DFT (LDA) predicts that As1 Bi1 Pb2 S6 [C2/m] (remark: doubtful: it includes the strain energy of another functional's geometry) has a formation energy of -0.20 eV/atom.

DFT (PBE) gives calcium metavanadate (CaV₂O₆) [Fm-3m] a formation energy of -2.39 eV/atom. In experiments on CaV2O6 (C2/m), the formation enthalpy is -2335.5 kJ/mol (298 K).

DFT (PBEsol) predicts that Al3 As1 Sb2 [P3m1] has a formation energy of -0.18 eV/atom.

PET-OMat-S (machine-learned potential) gives Bi1 Br1 Cd2 [P-6m2] a formation energy of -0.19 eV/atom.

DFT (LDA) gives LiAgGeO3 [Pmm2] (remark: doubtful: it includes the strain energy of another functional's geometry) a formation energy of -1.49 eV/atom.

rev-vdW-DF2 gives C2 Si1 Ti1 [R3m] a formation energy of -0.15 eV/atom.

WC predicts that Mo1 Ni1 Ru2 [P2/m] has a formation energy of 0.21 eV/atom.

r²SCAN+rVV10 predicts that bismuth antimonate (BiSbO₄) [Cmmm] (remark: doubtful: it includes the strain energy of another functional's geometry) has a formation energy of -1.47 eV/atom.

DFT (PBEsol) predicts that Co1 Ni1 Pt1 [P3m1] has a formation energy of 0.02 eV/atom.

PET-MAD-S 1.6 (machine-learned potential) predicts that sodium hexachlorotitanate (Na₂TiCl₆) [Fm-3m] has a formation energy of -1.88 eV/atom.

vdW-DF2 predicts that Bi1 O8 Sc2 Ta1 [I-4] (remark: doubtful: it includes the strain energy of another functional's geometry) has a formation energy of -2.73 eV/atom.

rSCAN predicts that Mg2LiGe [F-43m] has a formation energy of -0.11 eV/atom.